| formula | case | functional | remark | dopant or impurity segregation energy, bulk W substitutional site as zero (negative if trapped) [eV] |
|---|---|---|---|---|
| Mo at the Σ5 (310)[001] symmetric tilt grain boundary in bcc W | substituting for W 1.2 Å from the boundary plane, one solute atom per 0.79 nm² | DFT-r2SCAN | this method missed its lab check | -0.11 |